At the r2SCAN meta-GGA level, interstitial Fe in wurtzite ZnO [P63mc] (charge +2, 4 unpaired electrons) shows a nearest-neighbor Fe–O distance of 1.87 Å, a Fe–O stretching force constant for the nearest O atom of 12.9 eV/Å², an interatomic distance r(Fe–O) to the 2nd through 3rd closest O atoms of 2.22 Å, a radial force constant k_r between Fe and each of the 2nd to 3rd closest neighbouring O atoms of 1.2 eV/Å², an interatomic distance r between Fe and its 4th–5th closest O atoms of 2.23 Å and a k_stretch(Fe–O) for the 4th–5th nearest O of 1.6 eV/Å².

At the HSE06 hybrid DFT level, Fe_i in magnesium oxide (charge state +3, 5 unpaired electrons) shows a separation between the iron atom and each of its 4 nearest oxygen atoms of 1.81 Å, a Fe–O bond-stretching force constant (4 nearest O neighbours) of 18.5 eV/Å², a separation between the iron atom and each of its 4 nearest magnesium atoms of 2.32 Å and a Fe–Mg bond-stretching force constant (4 nearest Mg neighbours) of 9.4 eV/Å².